Calculated properties

Te diffusion along the Σ9 (221)[1-10] symmetric tilt grain boundary in fcc Ag by r2SCAN (remark: this method missed its lab check) → segregation energy from the energetically most favorable site in bulk silver (negative if exothermic) -0.34 eV